Ru4CuAl5, (110) film, about 9 Å thick ({310} on the underlying cubic axes) | hybrid DFT (HSE06) | calculated band gap: 0.0 eV
mcbirneyite (copper(II) orthovanadate), (001) surface plane, d_slab = 12.1 Å | DFT (r2SCAN) | VBM depth below vacuum: 6.6 eV